Computed values

With r²SCAN, we obtain for Mo2PtRh (No. 65) a mean atomic volume of 15 Å^3/atom.